1. cleavage of Hf-O in Hf(OH)3-OY(OH)2(H2O) (cluster model for doped/mixed HfO2) by HF, in water, explicit solvation by 3 further H2O, 1 mol dm⁻³ etchant, mechanism in which the metal first coordinates the new ligand: ωB97M-V/SMD//B3LYP-D4 (remark: this method missed its lab check; a structure keeps a stray imaginary mode; includes the metal's uptake of water; the metal may hold too few waters; forms with a further bridge, which can be much lower, were left out) electronic energy of the pre-cleavage intermediate bearing a new non-water ligand on the metal, referenced to the free reactants -233.1 kJ mol⁻¹
2. aqueous cleavage of the Si-Cl bond of Si(SiH3)3-Cl (a cluster model of silicon after a halogen's etch) by HO2⁻ (keeping its O-O bond), microsolvated by 3 extra waters, 1 mol/L etchant, associative route: ωB97M-V/SMD//B3LYP-D4 (remark: this method missed its lab check) electronic energy of the intermediate adduct with respect to the isolated reactants -124.9 kJ mol⁻¹